Calculations on Zr₆SiI₁₂ in R3̄ with r2SCAN+rVV10 yield a formation energy per atom of -1.05 eV/atom.

With r²SCAN, we obtain for Mo₅RuH₅ in P3m1 a bulk modulus of 277 GPa.